First-principles data

AlN(10-10) passivated with one NH2 group on every outermost Al and one H atom on every outermost N, band of the symmetric N-H stretch of weakly hydrogen-bonded NH2 bonded to Al (2 modes per cell) at the reacting site before the step N-H* + SiMe3(NMe2) → N-SiMe3* + HNMe2, A_cell = 0.9 nm² | rev-vdW-DF2 | mean length of the stretching bonds 1.025 Å
single Ti adatom on suspended graphene with a six-atom vacancy formed by removing one hexagonal ring, adsorbed state, relaxed | r2SCAN+rVV10 | Bader charge of Ti 1.62 e | Hirshfeld moment of Ti 1.16 μB | net spin moment 1.04 μB | shortest Ti-C distance 2.23 Å
polar o-phase (Pca21) ZrO2 (001) film with 3 layers of metal ions and vacuum on both sides, polar c axis, 1 O²⁻ moved from the negative face to the positive face per 1×2 surface supercell of 53 Å² | one-shot HSE06 on r2SCAN+rVV10 orbitals and geometries (remark: not checked against measurements) | energy of the crystal that it was cut from relative to the bulk monoclinic (P21/c) phase 62.4 meV per cation
an isolated pair of neutral Ne and Sr atoms, lowest electronic state found, classical scattering by the repulsive part of the potential, by centre-of-mass energy | scalar-relativistic MP2 (remark: not checked against measurements) | momentum-transfer cross section (at 100 eV) 3.16 Å² | momentum-transfer cross section (at 300 eV) 1.79 Å² | momentum-transfer cross section (at 1000 eV) 0.885 Å² | momentum-transfer cross section (at 3000 eV) 0.397 Å²
amorphous mixed oxide of indium, gallium and zinc in the atomic proportions 5:1:6, Ga atom (neighbours O at 1.83, 1.86 and 1.88 Å; H at 1.57 Å; nearest metal In at 3.05 Å; 1.57 Å from the defect) at an O vacancy holding one H (charge -1; as H on metal; the missing O was bonded to 1 In, 1 Ga and 1 Zn; nearest metals In at 1.7 Å, In at 2.0 Å, In at 2.3 Å, Zn at 2.3 Å and Zn at 3.7 Å) | LAK ΔSCF on r2SCAN geometries (remark: not checked against measurements; a learned potential made the glass; the structure isn't a minimum in HSE06; metals trap two of the electrons, and in HSE06 such forms are almost never as stable as charge +1; without the cell's charged background, about 0.2 eV higher per unit of positive charge) | core-level Ga 2p binding-energy shift (relative to its element's mean in the defect-free film) -0.03 eV
amorphous InGaO_x (In/Ga = 1/2), Ga atom (bonded to 5 O; 2.44 Å from the defect) at an O vacancy holding two H (charge +2; as one H on metal and a hydroxyl; the missing O was bonded to 4 Ga; nearest metals Ga at 1.8 Å, Ga at 2.0 Å, Ga at 2.2 Å, Ga at 2.2 Å and Ga at 3.3 Å) | DFT-r2SCAN (remark: such values missed their lab check; a learned potential made the glass) | quadrupole coupling C_Q of ⁷¹Ga 18.5 MHz | field-gradient asymmetry η 0.39
wurtzite Al0.83Sc0.17N with In on 8.33% of the cation sites, stress-free, one quasi-random Al36Sc8In4N48 cell | r2SCAN+rVV10 | volume per cation site 22.65 Å³ | c/a ratio 1.578 | mean internal parameter u 0.3859
MoCl5 adsorbed on TiN(111), with a full layer of O in the places of the next N, coverage 1.08 per nm², intact | r2SCAN+rVV10 (remark: not checked against measurements; an idealized termination; a bond of the surface opens) | adsorption energy (negative if bound) -1.86 eV
pristine Ru(0001), reaction OctSH → C8H17S* + H* (by C-H scission; OctSH = 1-octanethiol), 1.57 nm² supercell, gas pressure 10 Pa | transition-state theory on r2SCAN+rVV10 (remark: this method missed its lab check on sticking probabilities; crowded by its periodic images; with estimated vibrations) | log10 of the prefactor of the reaction from the adsorbed state in s⁻¹ (250 °C) 13.3 | log10 of the rate constant of the reaction from the adsorbed state in s⁻¹ (250 °C) 6.5
vacancy-compensated Zn-doped zinc-blende Al0.67Sc0.33N (12.5% of cation sites substituted, 4.17% of N sites vacant), cell and ions relaxed to zero stress, single Al26Sc16Zn6N46 SQS cell | HSE06 on r2SCAN+rVV10 geometries (remark: this method missed its lab check) | calculated band gap (counting any defect levels) 1.41 eV
zinc-blende SiGe (F-43m), Co on Si's site, an ordered alloy, net spin 1 μB at charge 0 and 2 μB at charge -1 | DD-r2SCAN (remark: may be a broken-symmetry spin state; the carrier changes its orbital on the way; from an extrapolated curve; such barriers missed their lab check, and real ones can be far lower) | classical capture barrier from the configuration-coordinate curves (electron capture at charge 0) 1.63 eV
bare Mo(110) surface, Mo atom (in ClMoO; bonded to O and Cl, and to 3 Mo of the surface) of reacted MoOCl4 (split into ClMoO (on Mo) and 3 × Cl (on Mo)), surface coverage 0.89 nm⁻² | r2SCAN+rVV10 (remark: other products may be lower) | bond length Mo-O 2.08 Å | bond length Mo-Cl 2.38 Å | shortest bond length Mo-Mo (to the surface) 2.37 Å | longest bond length Mo-Mo (to the surface) 2.79 Å | height above the adsorbate-free surface's top heavy atom 1.9 Å
amorphous In-Ga-Zn oxide (In:Ga:Zn = 3:1:1), H atom (neighbours Ga at 1.67 Å (which has 4 O), In at 2.06 Å (5 O); nearest O at 2.52 and 2.64 Å) at an O vacancy holding one H (charge +1; as H on metal; the missing O was bonded to 3 In and 1 Ga; nearest metals Ga at 1.7 Å, In at 2.3 Å, In at 2.6 Å, In at 2.7 Å and In at 3.3 Å) | DFT-r2SCAN (remark: such values missed their lab check, which had only other elements; a learned potential made the glass) | quadrupole coupling C_Q of ²H 0.054 MHz | field-gradient asymmetry η 0.27
diamond cubic Si, substitutional Sn neighboring a vacancy, charge +1, spin 1/2, about C2h symmetry, nucleus: Sn with 6 Si at 2.87 to 2.89 Å, part of the defect, 2.87 Å from the atom with the most spin | PBEsol on HSE06 geometries (remark: sensitive to the k-mesh; the isotropic part lacks core polarization) | isotropic ¹¹⁹Sn hyperfine coupling a 168 MHz | axial ¹¹⁹Sn hyperfine coupling b (A∥ = a + 2b) 3.32 MHz
amorphous mixed oxide of indium, gallium and zinc in the atomic proportions 10:1:1, In atom (neighbours O at 1.98, 2.05, 2.08 and 2.10 Å; nearest metal Ga at 3.17 Å; 3.45 Å from the defect) at interstitial H (charge +1; as a hydroxyl; nearest metals In at 2.6 Å, In at 2.6 Å, Ga at 2.7 Å, In at 3.1 Å and Zn at 3.2 Å) | LAK on r2SCAN geometries (remark: such values missed their lab check, which had only other elements; a learned potential made the glass; the sign means little, as η is near 1) | quadrupole coupling C_Q of ¹¹⁵In 224 MHz | field-gradient asymmetry η 0.99
beta-Si3N4 (#176), Mg on the Si site, charge 0, spin 1, about Cs symmetry, nucleus: Mg with 4 N at 1.91 to 2.02 Å, part of the defect, 1.98 Å from the atom with the most spin | DD-PBE0 on HSE06 geometries (remark: the sign means little, as η is near 1) | quadrupole coupling eQVzz/h of ²⁵Mg -11.1 MHz
HCOO* on Ir(211), lateral cell area: 1.09 nm² | rev-vdW-DF2 (remark: lies above a mixture of thinner and denser layers in rev-vdW-DF2) | mean formation energy per adsorbate (6.4 per nm², against H2O(g), CH4(g) and H2(g)) 1.03 eV
layered hexagonal (held flat) GaN with Mg on 16.7% of the cation sites and Nb on 8.33% of the cation sites, stress-free, one quasi-random Ga36Mg8Nb4N48 cell | DFT-PBEsol (remark: not checked against measurements) | energy relative to the wurtzite phase 296.6 meV per formula unit
a-SiO2 (4.1 OH/nm²), surface O atom (bonded to Si; accepting an H bond from N, accepting an H bond from O; 0.1 Å below the adsorbate-free surface's top heavy atom) beside reacted NEt3 (turned into C6H16N (with H from the slab, with no bond to the surface)), surface coverage 0.69 nm⁻² | r2SCAN ΔSCF on r2SCAN+rVV10 geometries (remark: its lab check passed, but had no case like this; one small patch, and a learned potential made the glass; the surface is metastable, as it has a lower form; other products may be lower) | core-level O 1s binding energy (from the vacuum level of the adsorbate-free surface, calibrated to one measured line) 535.87 eV | core-level O 1s binding-energy shift (relative to the substrate's own line) -2.34 eV | initial-state part of the O 1s shift (relative to the substrate's own line) -1.97 eV | final-state (screening) part of the O 1s shift (relative to the substrate's own line) -0.37 eV
gas-phase reaction V(NMe2)4 + H2O → V(NMe2)3(OH) + HNMe2 | r2SCAN-D4//PBE0-D3(BJ) (remark: not checked against measurements) | reaction enthalpy at 298 K -28.1 kJ/mol
AlN (wurtzite), Mg content 16.7% and Ti content 16.7% of cation sites, cell and ions relaxed to zero stress, single Al32Mg8Ti8N48 SQS cell | r2SCAN+rVV10 | static permittivity perpendicular to c (at fixed strain) 9.32 | static permittivity along c (at fixed strain) 11.67
gas-phase dissociative ionization e⁻ + TiCp(OMe)2 → Ti(OMe)2⁺ + Cp + 2 e⁻ | r2SCAN-D4//ωB97X-D3(BJ) (remark: not checked against measurements) | thermochemical threshold energy at 0 K 10.33 eV
β-Ga2O3(010) slab with a fluorinated surface holding 11.6 F per nm², reaction GaI* + F* + HI(g) → GaI2* + HF(g) at a top Ga atom (originally bonded to 3 F and 2 O), A = 1.37 nm² per surface cell | ωB97M-V//r2SCAN+rVV10 (remark: not checked against measurements; a state may be metastable; the surface is metastable, as it has a lower form) | reaction energy of the ligand's uptake 0.40 eV
Cu/Cu(111), single adatom at an A-type step with alternating Cu and Sb edge atoms | r2SCAN+rVV10 (remark: this method missed its lab check on barriers; the adatom is metastable, as it's lower once it enters or rearranges the surface; the added element's arrangement is assumed) | hopping barrier on the upper terrace 0.100 eV | hopping barrier along the step's foot 0.239 eV | barrier for descending the step by a hop, from its upper edge 0.960 eV | Ehrlich-Schwoebel barrier by a hop (descent saddle less terrace saddle) 0.861 eV | barrier for descending the step by exchange, from its upper edge 0.434 eV | Ehrlich-Schwoebel barrier by exchange (descent saddle less terrace saddle) 0.334 eV